{"formula": "Ir7Ti", "sg": "Fm-3m", "case": "(001) biaxial strain, ε = +1%", "xc": "GFN1-xTB (tight binding)", "remark": "without LO-TO splitting", "highest optical phonon frequency at Γ [cm⁻¹]": 171}
{"formula": "NbOCl2Br", "sg": "C2/m", "case": "at a pressure of 8 GPa", "xc": "r2SCAN+D3(BJ)", "average volume per atom [Å^3/atom]": 19.4}
{"formula": "Hf3SnO8", "sg": "C2/m", "xc": "DFT (PBEsol)", "average volume per atom [Å^3/atom]": 12.4}
{"formula": "W2SrSi2C", "sg": "P4/mmm", "xc": "DFT (PBEsol)", "enthalpy of formation [eV per atom]": -0.27}
{"formula": "BiGaNb6", "sg": "Pm-3", "xc": "MACE-MPA-0 (machine-learned potential)", "Hill-averaged shear modulus GH [GPa]": 87.50, "modulus of elasticity (Hill average) [GPa]": 220.1, "elastic tensor component C11 [GPa]": 280.7, "elastic tensor component C12 [GPa]": 86.71, "elastic tensor component C44 [GPa]": 81.67, "ν (Hill average)": 0.258}
{"formula": "Pt3Pd3Ge2Si", "sg": "Amm2", "xc": "r2SCAN meta-GGA", "lattice parameter a [Å]": 3.566, "cell parameter along the b axis [Å]": 11.44, "unit-cell edge length c [Å]": 6.564, "mass density [g/cm³]": 13.37, "average distance from each atom to its closest neighbor [Å]": 2.490}
{"formula": "GaPt2Mn", "sg": "P4/mmm", "xc": "r2SCAN meta-GGA", "remark": "not the ground state", "net magnetic moment μ [μB per atom]": 1.08}
{"formula": "ZrGe4SiN8", "sg": "R3m", "xc": "evGW@r2SCAN", "calculated direct band gap [eV]": 2.631}
{"formula": "Ga2SrO4", "sg": "P21/m", "xc": "DFT (PBEsol)", "average electron effective mass [m₀]": 0.32}
{"formula": "Zr3NbN4", "sg": "Pmmm", "case": "constrained to the HfZr3N4 lattice", "xc": "HSE12s", "calculated VBM–CBM gap [eV]": 0.00}
{"formula": "Pt8NiPd", "sg": "P4/m", "case": "-0.8% biaxial strain in the (001) plane", "xc": "HSEsol", "calculated VBM–CBM gap [eV]": 0.00}
{"formula": "Zr3P4", "sg": "I-43d", "xc": "r2SCAN meta-GGA", "DOS within ~0.4 eV of EF [states/eV per atom]": 0.191}
{"formula": "RhLiF4", "sg": "Cmmm", "case": "under uniaxial strain of +1.2% in the [010] direction", "xc": "HSE06 hybrid DFT", "remark": "without LO-TO splitting", "highest optical phonon frequency at Γ [cm⁻¹]": 580}
{"formula": "AgK4RbSb2", "sg": "R-3m", "xc": "SevenNet-0+D3(BJ) (machine-learned potential)", "bulk modulus B0 [GPa]": 17}
{"formula": "Ta2BaAs2O11", "sg": "R-3m", "xc": "r2SCAN+D3(BJ)", "remark": "without LO-TO splitting", "highest optical phonon frequency at Γ [cm⁻¹]": 1074}
{"formula": "NbVC2", "sg": "P-6m2", "case": "constrained to the TaNbC2 lattice", "xc": "r2SCAN meta-GGA", "resistivity–mean free path product in the basal plane [10⁻¹⁶ Ω m²]": 11.65, "c-axis resistivity scaling figure of merit (ρ0λ) [10⁻¹⁶ Ω m²]": 6.601}